Computed values

Compound & Symmetry & Theory & Result \\
\hline
Sc$_{2}$RuZn$_{2}$ & I4/mmm & r2SCAN meta-GGA & unscreened Drude plasma frequency ħω_p 4.63 eV; minimum Drude plasma frequency over polarization directions 3.96 eV; lowest plasmon excitation energy 12.88 eV; solar absorptance at zero transmittance 40 %; visible light transmittance of a 10 nm film 17 %; width of the hyperbolic frequency range 0.00 eV \\
MgPd6Pt5 & Cmmm & r2SCAN meta-GGA & unscreened Drude plasma frequency ħω_p 4.65 eV; minimum Drude plasma frequency over polarization directions 4.16 eV; lowest plasmon excitation energy 22.32 eV; −ε′/ε″ (633 nm) 0.98; solar absorptance at zero transmittance 24 %; visible light transmittance of a 10 nm film 22 % \\
MgHf$_{2}$N$_{3}$ & Pnma & r2SCAN meta-GGA & unscreened Drude plasma frequency ħω_p 5.03 eV; minimum Drude plasma frequency over polarization directions 4.27 eV; lowest plasmon excitation energy 2.38 eV; transparency bandwidth above the plasmon resonance 1.02 eV; −ε′/ε″ (633 nm) 0.89; solar absorptance at zero transmittance 45 % \\
Ta$_{5}$Se$_{2}$ & I4/mmm & r2SCAN+rVV10 & unscreened Drude plasma frequency ħω_p 3.73 eV; minimum Drude plasma frequency over polarization directions 2.18 eV; lowest plasmon excitation energy 22.26 eV; solar absorptance at zero transmittance 47 %; visible light transmittance of a 10 nm film 27 %; width of the hyperbolic frequency range 0.00 eV \\
In$_{5}$Bi & R32 & r2SCAN meta-GGA & unscreened Drude plasma frequency ħω_p 7.18 eV; minimum Drude plasma frequency over polarization directions 5.83 eV; lowest plasmon excitation energy 11.10 eV; −ε′/ε″ (633 nm) 1.7; solar absorptance at zero transmittance 15 %; visible light transmittance of a 10 nm film 13 % \\
WAlB$_{4}$ & Immm & r2SCAN meta-GGA & unscreened Drude plasma frequency ħω_p 5.99 eV; minimum Drude plasma frequency over polarization directions 5.12 eV; solar absorptance at zero transmittance 45 %; visible light transmittance of a 10 nm film 36 %; width of the hyperbolic frequency range 0.00 eV; average imaginary part of the interband relative permittivity (800–2500 nm) 20 \\
Sc8Ge3BiTe4 & R-3m & r2SCAN meta-GGA & unscreened Drude plasma frequency ħω_p 2.62 eV; minimum Drude plasma frequency over polarization directions 2.52 eV; lowest plasmon excitation energy 0.59 eV; transparency bandwidth above the plasmon resonance 0.06 eV; solar absorptance at zero transmittance 57 %; visible light transmittance of a 10 nm film 36 % \\
Mn$_{2}$CoGaC & P4/mmm & r2SCAN meta-GGA & unscreened Drude plasma frequency ħω_p 4.01 eV; minimum Drude plasma frequency over polarization directions 3.69 eV; lowest plasmon excitation energy 16.50 eV; −ε′/ε″ (633 nm) 0.00; solar absorptance at zero transmittance 48 %; visible light transmittance of a 10 nm film 41 % \\